Simulation summary

At the ωB97M(2)//PBE0-D3(BJ) level, the gas-phase reaction La(iPrCp)3 + NH3 → La(iPrCp)2(NH2) + iPrCpH (remark: not checked against measurements) shows a ΔrH(298 K) of 136.9 kJ/mol.
According to B2GP-PLYP-D3(BJ)//ωB97X-D3(BJ), the gas-phase dissociative electron attachment e⁻ + MgEt(NH2) → Mg(NH2)⁻ + C2H5 (remark: not checked against measurements) has a thermodynamic threshold (T = 0 K) of 1.39 eV.
According to r2SCAN meta-GGA, InAs (F-43m) with Si on 3.7% of the In sites (6.6×10²⁰ cm⁻³) (periodic array of neutral dopants, at the undoped r2SCAN+rVV10 lattice) (remark: not checked against measurements) has a difference in Fermi level depth in the conduction band (with SOC minus without, undoped host, rigid bands, equal electron count) of -0.002 eV.
According to transition-state theory on r2SCAN+rVV10 (no better than guessing on published processes), the initial uptake of tetrakis(dimethylamido)hafnium after the inhibitor trimethoxy(propyl)silane (100 Pa; a layer with a one-molecule gap in each cell wherever it stays) on bare W(110) versus AlN(0001), with NH₂ on three in four of the top Al atoms and NH₃ on the rest (precursor at 10 Pa) (remark: this method missed its lab check on sticking probabilities; first steps on ideal surfaces, not a film's selectivity; this approach missed its lab check on selectivity) has a lg of the substrate-to-substrate uptake rate ratio, W(110) divided by AlN, T = 150 °C of 8.2.
At the ωB97M-V//PBE0-D3(BJ) level, the gas-phase reaction Rh(allyl)(CO)3 → Rh(allyl)(CO)2 + CO (remark: not checked against measurements) shows a bond dissociation enthalpy at 298 K of 29.5 kJ/mol, a reaction Gibbs energy, ΔrG, at T = 298 K and p = 1 bar of -14 kJ/mol, a reaction Gibbs energy, ΔrG, at T = 500 K and p = 1 bar of -45 kJ/mol and a reaction Gibbs energy, ΔrG, at T = 700 K and p = 1 bar of -75 kJ/mol.
According to r2SCAN ΔSCF on r2SCAN+rVV10 geometries, a surface O atom (bonded to 3 Mo, and to Si of the adsorbate; 0.3 Å above the adsorbate-free surface's top heavy atom) beside reacted SiH2Cl2 (split into ClH2Si (on O) and Cl (on Mo)) on p(2×1)-O/Mo(110) (0.5 ML, threefold hollow) (coverage 0.89 per nm²) (remark: its lab check passed, but had no case like this; other products may be lower) has an O 1s binding energy (referenced to the Fermi level, calibrated to one measured line) of 531.82 eV.
According to r2SCAN meta-GGA, a defect pair of aluminum-site germanium and an oxygen interstitial (Ge_Al–Oᵢ) in corundum (aluminium oxide) (charge -1) has an avg. Bader charge (2 O sites, 5.1 Å from defect center) of -1.67 e.
At the rev-vdW-DF2//r2SCAN+rVV10 level, the reaction Zr* + 4 F* + 2 pyridine(g) → Zr vacancy + ZrF4(py)2(g) (py = pyridine) at a top Zr atom (originally bonded to 6 F) on β-ZrF₄(100) slab (1.54 nm² cell) (remark: not checked against measurements) shows a net reaction energy per atom removed of 0.66 eV.
At the B2GP-PLYP-D3(BJ)//ωB97X-D3(BJ) level, the gas-phase dissociative electron attachment e⁻ + SnMeI3 → SnMeI2 + I⁻ (remark: not checked against measurements) shows a thermodynamic threshold (T = 0 K) of -0.34 eV.
According to r2SCAN + Boltzmann transport with a constant relaxation time, Mg3In (P63/mmc) (r2SCAN structure) (remark: this method missed its lab check on Hall coefficients for a constant mean free path; the mean Hall coefficient's sign depends on the scattering that is assumed) has an ordinary Hall coefficient for B ∥ a and ωcτ ≪ 1 at 295 K (RH < 0 for electrons) of 0.230 ×10⁻¹⁰ m³/C, a low-field ordinary Hall coefficient RH at 295 K for B ∥ c of -0.232 ×10⁻¹⁰ m³/C and an ordinary Hall coefficient R0 in the weak-field limit at 295 K, averaged over directions (negative for electron-like carriers) of 0.076 ×10⁻¹⁰ m³/C.
At the HSE06 on r2SCAN geometries level, an In atom (bonded to 6 O at 2.02 to 2.39 Å) in amorphous In-Ga-Zn oxide (In:Ga:Zn = 4:2:3) (defect-free, quenched sample 4) (remark: such values missed their lab check, which had only other elements; a learned potential made the glass) shows a nuclear quadrupole interaction constant C_Q(¹¹⁵In) of 208 MHz.
According to r2SCAN meta-GGA, an O atom (bonded to 1 Ga and 2 Zn; to 1 In, 1 Ga and 2 Zn without the defect; 2.74 Å from the defect) at an O vacancy (charge 0; the missing O was bonded to 1 Ga and 2 Zn; nearest metals Ga at 1.4 Å, Zn at 1.8 Å, Ga at 2.9 Å, Zn at 3.1 Å and Ga at 3.8 Å) in a-InGaZnO₄ (low density, 5.53 g/cc) (remark: such values missed their lab check; a learned potential made the glass) has a ¹⁷O quadrupole coupling C_Q (eQV_zz/h) of 5.13 MHz and a quadrupolar asymmetry of 0.29.
At the r2SCAN+rVV10//rev-vdW-DF2 level, the reaction Sc(acac)3(g) + 3 [AlH(CH3)2]2(g) → Al3Sc(s) + 3 Al(acac)(CH3)2(g) + 6 CH4(g) (acac: acetylacetonate) (remark: this method missed its lab check, putting depositions too far uphill) shows a ΔEel for the reaction of -4.23 eV, a Gibbs free energy change at 200 °C for gaseous reactants and products each at 1 bar of -6.45 eV, a Gibbs free energy change at 300 °C for gaseous reactants and products each at 1 bar of -6.97 eV and a Gibbs free energy change at 400 °C for gaseous reactants and products each at 1 bar of -7.48 eV.
According to scalar-relativistic LDA, an isolated pair of neutral Al and Nb atoms (lowest electronic state found, relative to the separate atoms) (remark: not checked against measurements) has a V(r = 0.2 Å) of 9890.4 eV, a V(r = 0.25 Å) of 6077.6 eV, a V(r = 0.3 Å) of 3955.8 eV, a V(r = 0.35 Å) of 2717.6 eV, a V(r = 0.4 Å) of 1952.5 eV and a V(r = 0.45 Å) of 1436.3 eV.
At the r2SCAN+rVV10 level, a C atom (bonded to 3 F and C; one of 2 alike) of intact adsorbed hexafluoroacetylacetone (enol) on bare, unpassivated (110) NiAl (coverage 1.08 per nm²) shows a shortest C–F bond length of 1.34 Å, a distance from C to its farthest bonded F neighbor of 1.35 Å, a C-C bond distance of 1.52 Å and a vertical distance above the highest heavy atom of the adsorbate-free surface of 3.0 Å.
According to r2SCAN ΔSCF on r2SCAN+rVV10 geometries, a surface O atom (bonded to H and Hf, and to Hf of the adsorbate; accepting an H bond from O; 1.7 Å below the adsorbate-free surface's top heavy atom) beside the adsorbed product of the step O-H* + Hf(NMe2)4 → O-Hf(NMe2)3* + HNMe2 on non-crystalline HfO₂ carrying 6.7 OH per nm² of surface (coverage 0.84 per nm²) (remark: its lab check passed, but had no case like this; one small patch, and a learned potential made the glass; the product may have lower forms) has an O 1s core ionization energy (relative to the vacuum level of the surface with no adsorbate, calibrated using one experimental peak) of 536.29 eV, an O 1s chemical shift referenced to the substrate's own O 1s line of 1.94 eV, an initial-state term of ΔEB(O 1s) relative to the substrate line of 1.05 eV and a screening component of the substrate-referenced oxygen 1s binding-energy shift of 0.89 eV.